First-principles data

TiWPt2Al4 (Pmm2), -3% biaxial strain in the (001) plane by DFT (PBEsol) => average volume per atom 14.5 Å3/atom
Ag8Cu (P-3m1, no. 164) by GFN1-xTB (tight binding) => frequency of the lowest Γ-point optical mode (negative values denote imaginary frequencies) 23.72 1/cm
Co6Cu3AlIn2 (C2/m, no. 12) by hybrid DFT (HSE06) => DOS near EF (about ±0.4 eV) 0.253 states/eV per atom, spin polarization ratio near the Fermi energy 0.09 %, largest atomic spin magnetic moment 1.803 μB
zinc-blende CdSe (F-43m), +2.4% biaxial strain in the (110) plane by DFT (PBEsol) => strain energy 7.605 meV per atom, mean in-plane stress σ∥ (positive = tensile) 1.894 GPa
Sc2In3YN6 (P3m1, no. 156) by N12 (remark: without LO-TO splitting) => highest phonon wavenumber at q = 0 (without LO–TO splitting) 594 1/cm
ZrAl3-type MnPd3 by SCAN => DOS near EF (about ±0.2 eV) 0.657 states/eV per atom, spin polarization ratio near the Fermi energy -39.37 %, largest atomic spin magnetic moment 4.180 μB [measured: ordered moment 4.1 μB (long-period Cu3Au-type superlattice, powder, for Mn, neutron diffraction)]
SrPdCuZn (R3m) by PBEsol+SOC => DOS near EF (about ±0.2 eV) 0.415 states/eV per atom
Na2WF6 (Immm, no. 71) by DFT (r2SCAN) => B0 67 GPa
Ti5In3 (Cmmm, no. 65) by DFT (r2SCAN) => frequency of the lowest Γ-point optical mode (negative values denote imaginary frequencies) 91.07 1/cm
Zr2I5F (Amm2, no. 38) by rVV10 => DOS near EF (about ±0.2 eV) 0.240 states/eV per atom, GH 8.33 GPa, aggregate Young's modulus Y (VRH) 20.99 GPa, ν (Hill average) 0.260
Hf4AuGeC2 (P-6m2, no. 187) by PET-OMat-S (machine-learned potential) => formation enthalpy -0.81 eV atom⁻¹
MnZn7 (R-3m, no. 166) by SevenNet-0 (machine-learned potential) => average volume per atom 14.4 Å3/atom
AgGaSe2 (Aem2, no. 39) by B3LYP => calculated bandgap 0.67 eV [measured: AgGaSe2 (chalcopyrite, I-42d): band gap 1.8 eV (298 K)]
Ti3V3CN5 (P3m1, no. 156) by MACE-MPA-0 (machine-learned potential) (remark: without LO-TO splitting) => highest phonon wavenumber at q = 0 (without LO–TO splitting) 608 1/cm
YLuN2 (P-3m1), at 4 GPa by DFT (r2SCAN) => strong optical absorption onset E_onset at 10 μm⁻¹ 1.195 eV, optical reflectivity at a wavelength of 589 nm 25.94 %, index of refraction n for 589 nm light 2.813, index of refraction n for 193 nm light 2.462, Im(ñ) at 193 nm 1.030
Pd5Ni4 (C2/m, no. 12) by DFT (PBEsol) => ⟨dNN⟩ (Pd site, 12-fold coordination) 2.633 Å
AlB3As4 (R3m, no. 160), +3% uniaxial deformation along [1-100], cell otherwise fixed by HSE12 => calculated smallest valence-to-conduction band gap at the same k-point 1.643 eV
FeIr2Al4 (P4/mmm, no. 123) by DFT (PBEsol) => average volume per atom 14.2 Å3/atom
TiNiAl6 (C2, no. 5), -1.6% axial strain in the [100] direction by DFT (r2SCAN) => distance from Al to its farthest first-shell neighbor 2.860 Å, average transverse strain 0.410 %
Ca2LaTaO6 (P21/c, no. 14) by DFT (PBEsol) => formation enthalpy -3.21 eV atom⁻¹
InNi5 (P-62m, no. 189) by WC => calculated bandgap 0.00 eV
TiRu5Al4 (P4/mmm, no. 123) by PET-OMat-S (machine-learned potential) (remark: without LO-TO splitting) => highest phonon wavenumber at q = 0 (without LO–TO splitting) 328 1/cm
PtSn2Nb2S10 (P-3m1, no. 164), at 4 gigapascals by HSE06+D3(BJ) => DOS near EF (about ±0.4 eV) 0.199 states/eV per atom
Ba2MgS2Br2 (I4/mmm) by DFT (r2SCAN) => formation enthalpy -2.30 eV atom⁻¹
BiY2FeO6 (R3, no. 146) by DFT (PBEsol) (remark: not the ground state) => elastic stiffness c33 141.5 GPa, elastic stiffness c44 49.18 GPa, largest atomic spin magnetic moment 3.824 μB, ν (Hill average) 0.347, speed of sound (longitudinal, polycrystalline) 5.547 km/s, S-wave velocity of the polycrystalline material 2.686 km/s
AgHg2InSe4 (P1, no. 1) by PET-MAD-S 1.6 (machine-learned potential) => GH 11.37 GPa, aggregate Young's modulus Y (VRH) 31.45 GPa, highest zone-center phonon frequency of the computed cell 208.4 1/cm, energy relative to the ordered I-42m structure 5.247 meV per atom, ν (Hill average) 0.382, speed of sound (longitudinal, polycrystalline) 2.972 km/s
L12 PtNi3 by DFT (r2SCAN) => lattice parameter along the a axis 3.624 Å, crystallographic density Dx 12.95 g/cm3, avg. NN distance rNN 2.562 Å, min. Pt–1NN distance 2.562 Å, distance from Pt to its farthest first-shell neighbor 2.562 Å [measured: a = 3.65 Å (L1_2)]
Ba3ScSn2O9 (P-3m1, no. 164) by MACE-MPA-0 (machine-learned potential) => frequency of the lowest Γ-point optical mode (negative values denote imaginary frequencies) 80.69 1/cm
PdB2SiO6 (R-3, no. 148) by PBEsol+DMFT => maximum PM-phase persistent d-shell moment 1.722 μB, largest instantaneous d-shell magnetic moment 1.790 μB
Pt3S5Se (R3, no. 146) by r2SCAN+rVV10 => formation enthalpy -0.50 eV atom⁻¹
Ta2Re (I4/mmm, no. 139) by DFT (r2SCAN) => DOS near EF (about ±0.2 eV) 0.333 states/eV per atom, ⟨vF⟩ 7.641 10⁵ m/s, GH 136.2 GPa, aggregate Young's modulus Y (VRH) 348.2 GPa, elastic stiffness c11 470.9 GPa, elastic stiffness c12 159.9 GPa
RbNbP2O8 (C2/m, no. 12) by DFT (r2SCAN) => calculated bandgap 3.13 eV